Calculated properties

- Zn2Ga3AlO8 in R-3m: SevenNet-0 (machine-learned potential) average volume per atom 10.5 Å³ per atom
- Ba2ZrTiO6 in Fm-3m: PET-OMat-S (machine-learned potential) lowest zone-center optical phonon frequency (negative if imaginary) 64.43 cm⁻¹
- vacancy-ordered double perovskite Cs2SnCl6 in Fm-3m: DFT (PBE) Hill-averaged Poisson ratio 0.278, longitudinal sound speed in the polycrystalline material 2.426 km/s, polycrystalline shear wave velocity 1.345 km/s, Debye temperature derived from elastic moduli 138.3 K
- CdZn2O3 in Imm2, +1.5% biaxial strain in the (100) plane, other dimensions held: DFT (PBE) (remark: doubtful) total energy per atom referenced to zero strain 4.627 meV per atom